Simulation summary

We ran SevenNet-0 (machine-learned potential) on an Au_Ge center (site 4 of 5) in Ge5SeSnTe5 [No. 1] (sublattice concentration 1/10) and found that its substitution energy is 0.13 eV. We ran rVV10 on Au substituting for In (site 2 of 2) in In3Te4 [R-3m] (1 in 12) and found that its substitution energy is 0.87 eV. We ran PET-OMat-S (machine-learned potential) on a Sc_Hf center in hexagonal Laves phase Fe2Hf (sublattice concentration 1/12) and found that its substitution energy is 0.16 eV. We ran MS0 on an In_W center in Mo3Se7TeW [No. 156] (sublattice concentration 1/4) (remark: doubtful: it includes the strain energy of another functional's geometry) and found that its substitution energy is 4.36 eV. When Ti substituting for Hf in HfNiAl5 [P4/mmm] (1 in 4) is calculated with r2SCAN-L (remark: doubtful: it includes the strain energy of another functional's geometry), the substitution energy is 0.03 eV. We ran DFT (PBEsol) on Br substituting for B (site 1 of 2) in β-MoB2 [R-3m] (1 in 16) and found that its substitution energy is 5.61 eV. We ran DFT-LDA on a Sc_Sn center in O4Sn2Ti [No. 135] (sublattice concentration 1/8) (remark: doubtful: it includes the strain energy of another functional's geometry) and found that its substitution energy is -3.20 eV. We ran WC on N substituting for O in CaCu6O8 [Fm-3m] (1 in 32) (remark: doubtful: it includes the strain energy of another functional's geometry) and found that its substitution energy is 2.97 eV. We ran hybrid DFT (HSE06) on a Ge_Si center in cadmium silicon diphosphide [No. 122] (sublattice concentration 1/8) (remark: doubtful: it includes the strain energy of another functional's geometry) and found that its substitution energy is 0.47 eV. We ran DFT (r2SCAN) on a Sr_Na center in CrLi2NaO4 [No. 121] (sublattice concentration 1/4) (remark: doubtful) and found that its substitution energy is -2.33 eV. When Zn substituting for Ga in Y2Ir3Ga [P63/mmc] (1 in 6) is calculated with PET-OMat-S (machine-learned potential), the substitution energy is 0.68 eV. We ran DFT (r2SCAN) on Br substituting for Se in CuIn2S2Se2 [C2] (1 in 10) and found that its substitution energy is -1.06 eV. We ran DFT-LDA on an In_Cu center in CCuNS [No. 186] (sublattice concentration 1/18) (remark: doubtful: it includes the strain energy of another functional's geometry) and found that its substitution energy is 1.09 eV. We ran MACE-MPA-0+D3(BJ) (machine-learned potential) on a B_Ge center in chalcopyrite cadmium germanium diphosphide (sublattice concentration 1/8) and found that its substitution energy is 0.49 eV. When Se substituting for Te in Y4C2Te [P21/m] (1 in 4) is calculated with hybrid DFT (HSE06), the substitution energy is -0.72 eV. We ran DFT (r2SCAN) on a Li_Ga center in Al2Ca2Ga [No. 12] (sublattice concentration 1/6) and found that its substitution energy is 1.32 eV.